DFT results

crystal, symmetry, case, method, remark, result
Cu2GeS3, Imm2, -, r2SCAN, -, largest Cu–ligand distance in the first coordination shell 2.303 Å
TiSn2S2Se4, P3m1, at 3 GPa, mBEEF, -, theoretical minimum direct band gap 0.537 eV
AgRhGeS4, Imma, -, HSE06, -, absorption edge at α = 10 μm⁻¹ 2.166 eV; 589 nm reflectivity 36.20 %; n(589 nm) 3.982; extinction coefficient k at 589 nm 0.380; n(193 nm) 2.097; extinction coefficient k at 193 nm 1.687
Ta-Ir-Al compound TaIr3Al2, P6_3/mmc, -, PET-OMAD-S (machine-learned potential), -, bulk modulus K 240 GPa
Pb3S2Te, P-3m1, P3m1 order with 33% unlike pairs, mBEEF, doubtful: it includes the strain energy of another functional's geometry, formation energy per atom -0.5 eV per atom
Co-Ni compound CoNi3, I4/mmm, -, SevenNet-l3i5 (machine-learned potential), -, formation energy per atom 0.0 eV per atom
SiSe3, P21/m, -, LDA, -, minimum optical phonon frequency ω_min at the Γ point (imaginary modes negative) 49.75 cm⁻¹
TiHfN2 (titanium hafnium nitride), R-3m, -, r2SCAN, -, DOS near EF (about ±0.2 eV) 0.390 states/eV per atom; average Fermi velocity 6.453 10⁵ m/s
La-Ni-Co-Sn compound LaNiCoSn2, P4/nmm, -, LDA, doubtful: it includes the strain energy of another functional's geometry, formation energy per atom -0.5 eV per atom
C5H6N2O5, P-1, +1.2% biaxial strain in the (001) plane, HSE06+D3(BJ), -, theoretical energy gap 3.6 eV
MgGa2Te4, Ama2, -, BLYP+D3(BJ), doubtful: it includes the strain energy of another functional's geometry, energy relative to the I-42m ordering 15.71 meV atom⁻¹
Pt-Pd-Au-Ga compound PtPdAuGa, P4mm, -, HSEsol, -, theoretical energy gap 0.0 eV
KAlS2, C2, -, HSE06, doubtful, hole effective mass mh* harmonically averaged over directions 2.476 m_0
CaLaY2Te4 (calcium lanthanum yttrium telluride), P2/m, -0.8% uniaxial strain along [001], rev-vdW-DF2, -, DOS near EF (about ±0.2 eV) 0.516 states/eV per atom; strain energy 0.266 meV atom⁻¹; longitudinal stress in uniaxial tension (+) or compression (−) -0.299 GPa
Hf-Mo-Ga compound Hf4MoGa, P4/mcc, -, vdW-DF-cx, -, DOS near EF (about ±0.4 eV) 0.966 states/eV per atom
Lu-In compound LuIn2, P6/mmm, -, r2SCAN, -, DOS near EF (about ±0.2 eV) 0.372 states/eV per atom; average Fermi velocity 6.955 10⁵ m/s; G_VRH 28.98 GPa; Hill-averaged Young's modulus 76.16 GPa; C11 96.59 GPa; C12 64.78 GPa